Simulation summary

monoclinic La3Au3Zn (No. 12) by DFT-r2SCAN → Fermi-level DOS projected onto La 5d orbitals (per eV per La atom) 1.22, Fermi-level DOS projected onto La 4f orbitals (per eV per La atom) 0.14, Fermi-level DOS projected onto Au 5d orbitals (per eV per Au atom) 0.057, Fermi-level DOS projected onto Zn 3d orbitals (per eV per Zn atom) 0.007
orthorhombic Rb2MoO2F4 (No. 40) by DFT-r2SCAN → rubidium 4p occupation number per atom 6.0, occupied Rb 4p band centre relative to the VBM -7.61 eV, molybdenum 4d occupation number per atom 3.2, occupied Mo 4d band centre relative to the VBM -3.77 eV, oxygen 2p occupation number per atom 4.6, occupied O 2p band centre relative to the VBM -1.54 eV
monoclinic ruthenium oxide (RuO2) (No. 14) by DFT-HSE06 → computed min. direct gap 1.11 eV
rhombohedral CaBi2MnO6 (No. 146) by DFT-HSE06 → computed min. direct gap 2.92 eV, computed band gap in the presence of spin-orbit coupling 2.74 eV
monoclinic CuHgInTe3 (No. 8) by DFT-HSE06 → computed band gap E_g 0.55 eV
hexagonal Rb4KNaBi2 (No. 187) by r2SCAN+rVV10 → energy spacing of the two uppermost valence bands 0.00 eV
triclinic Li5Cr2V3O10 (No. 2) by DFT-HSE06 → computed band gap E_g 2.78 eV
Ba2NiPdN (P4/mmm) by DFT-r2SCAN → ρλ along the worst axis 70.3 ×10⁻¹⁶ Ω m²
monoclinic Na2InCrSe4 (No. 10) by DFT-r2SCAN → energy separation to the next valence band of the same spin 0.02 eV
monoclinic BiAm3O3 (No. 12) by DFT-r2SCAN → average Bader volume per Bi atom 39.6 Å³, average Bader volume per Am atom 20.9 Å³, average Bader volume per O atom 14.2 Å³
tetragonal FrRbAg2F5 (No. 123) by DFT-HSE06 → computed band gap E_g 0.00 eV
FrCoCl3 (P63/mmc) by r2SCAN+U+rVV10 shifted to the HSE06 gap → E_onset (direct absorption, α = 1/μm) 4.46 eV, computed absorption onset relative to the band gap 0.11 eV, E_onset (direct absorption, α = 10/μm) 5.24 eV, direct contribution to the absorption coefficient at 589 nm 0.00 per μm, maximum theoretical PV efficiency for a 0.5-micrometer-thick absorber (direct absorption only) 0.0 %
monoclinic Li3Co3CrO8 (No. 12) by r2SCAN+U → b-axis electron effective mass 1.8 m0, conduction-band effective mass at 4° from the a axis 49 m0
trigonal BaInGe (No. 156) by DFT-r2SCAN → ε_1 at 633 nm 6.0, ε″(633 nm) 17
monoclinic C2H7CoO8P (No. 14) by r2SCAN+U+rVV10 → cobalt 3d occupation number per atom 7.2, occupied Co 3d band centre relative to the VBM -2.09 eV, hydrogen 1s occupation number per atom 0.4, occupied H 1s band centre relative to the VBM -7.35 eV, carbon 2p occupation number per atom 2.2, occupied C 2p band centre relative to the VBM -5.94 eV
hexagonal Nb2ZnAl3 (No. 194) by DFT-r2SCAN → ε_1 at 633 nm 2.9, ε″(633 nm) 23
orthorhombic ZrZn2Ga3 (No. 65) by DFT-r2SCAN → Fermi-level DOS projected onto Zr 4d orbitals (per eV per Zr atom) 0.61, Fermi-level DOS projected onto Zn 3d orbitals (per eV per Zn atom) 0.010, Fermi-level DOS projected onto Ga 4s orbitals (per eV per Ga atom) 0.032, Fermi-level DOS projected onto Ga 4p orbitals (per eV per Ga atom) 0.17
monoclinic Hf2NiRh (No. 11) by DFT-r2SCAN → imaginary part of the interband dielectric function at 3 eV 13, imaginary part of the interband dielectric function at 5 eV 11
Ti2TaZn (P4/mmm) by DFT-r2SCAN → imaginary part of the interband dielectric function at 3 eV 16, imaginary part of the interband dielectric function at 5 eV 9.4
YAg2ScO4 (P-3m1) by DFT-r2SCAN → electron effective mass m_n* (density of states) 0.72 m0, N_C (300 K) 1.5e+19 cm⁻³, energy offset of the second conduction band from the first 1.12 eV, hole effective mass 2.1 m0, valence band DOS mass 8.8 m0, effective DOS N_v (T = 300 K) 6.6e+20 cm⁻³
rhombohedral KNaCd2Br6 (No. 146) by r2SCAN+rVV10 shifted to the HSE06 gap → E_onset (direct absorption, α = 1/μm) 3.24 eV, computed absorption onset relative to the band gap 0.21 eV, E_onset (direct absorption, α = 10/μm) 3.96 eV, direct contribution to the absorption coefficient at 589 nm 0.00 per μm, maximum theoretical PV efficiency for a 0.5-micrometer-thick absorber (direct absorption only) 2.4 %
tetragonal ScNbRu2 (No. 123) by DFT-r2SCAN → Drude plasma energy ħΩ_p 3.85 eV, rms electron group velocity at E_F 6.26 ×10⁵ m/s, λ × ρ_0 21.9 ×10⁻¹⁶ Ω m², minimum unscreened plasma frequency 3.38 eV, largest principal value of ω_p 4.06 eV, product of bulk resistivity and mean free path (ρ_0λ) along the optimal axis 20.2 ×10⁻¹⁶ Ω m²
orthorhombic Ag5Ge (No. 65) by DFT-r2SCAN → volume-normalized absorption cross section of a small nanosphere in water (400–700 nm) 22 μm²/μm³, volume-normalized absorption cross section of a small nanosphere in water (700–1350 nm) 3.1 μm²/μm³
cubic Mn2GaS4 (No. 227) by DFT-r2SCAN → V_zz(Mn) 1.32 ×10²¹ V/m², manganese electric field gradient (EFG) asymmetry parameter 0.00, Mn NQCC (absolute value) 10.5 MHz, maximum manganese nuclear quadrupole resonance (NQR) frequency 3.16 MHz, V_zz(Ga) 0.00 ×10²¹ V/m², V_zz(S) 7.76 ×10²¹ V/m²
SrPdPt2Ge2 (P-3m1) by DFT-r2SCAN (remark: metallic, and in good metals electrons carry most of the heat) → Pugh's ratio B/G 2.74, speed of sound (longitudinal) 3.84 km s⁻¹, shear-wave speed c_s 1.90 km s⁻¹, average speed of sound 2.14 km s⁻¹, Debye characteristic temperature 237 K, κ_min 0.59 W/m-K
orthorhombic Ag3RuBr8 (No. 21) by r2SCAN+rVV10 → net spin moment 0.00 μB per atom
monoclinic C20H12Ag2O4 (No. 15) by r2SCAN+rVV10 → elastic stiffness constant C46 1.6 GPa
monoclinic Y2Mg3Ru2 (No. 12) by DFT-r2SCAN → Drude plasma energy ħΩ_p 2.96 eV, rms electron group velocity at E_F 3.46 ×10⁵ m/s, λ × ρ_0 21.8 ×10⁻¹⁶ Ω m², minimum unscreened plasma frequency 2.64 eV, largest principal value of ω_p 3.21 eV, product of bulk resistivity and mean free path (ρ_0λ) along the optimal axis 20.3 ×10⁻¹⁶ Ω m²
orthorhombic Ag2CrTe4 (No. 74) by r2SCAN+rVV10 → Fermi-level DOS projected onto Ag 4d orbitals (per eV per Ag atom) 0.18, Fermi-level DOS projected onto Cr 3d orbitals (per eV per Cr atom) 0.22, Fermi-level DOS projected onto Te 5s orbitals (per eV per Te atom) 0.014, Fermi-level DOS projected onto Te 5p orbitals (per eV per Te atom) 0.71
trigonal Mo2TeS3 (No. 156) by r2SCAN+rVV10 → band-gap shift per unit pressure -23.9 meV/GPa, computed ∂E_g/∂(ln V) 0.97 eV, computed dE_g^dir/d ln V -1.86 eV, incompressibility K 40.5 GPa
monoclinic La3In4Al2 (No. 12) by DFT-r2SCAN → indium 5p occupation number per atom 2.1, occupied In 5p band center relative to the Fermi level -2.33 eV, aluminum 3p occupation number per atom 2.0, occupied Al 3p band center relative to the Fermi level -2.50 eV
orthorhombic Ta7B4C4 (No. 71) by DFT-r2SCAN → imaginary part of the interband dielectric function at 3 eV 17, imaginary part of the interband dielectric function at 5 eV 11